Simulation summary

Ni$_{2}$NbTa (Imma) | r2SCAN+rVV10 | mean atomic volume 14 Å³ per atom